[Pt(OH)$_{2}$(H$_{2}$O)$_{2}$] in aqueous solution, square planar, singlet by B3LYP-D4/C-PCM with no outer waters → length of the shortest Pt–OH bond 1.982 Å, longest Pt–OH bond length 1.987 Å, Pt–OH₂ distance 2.116 Å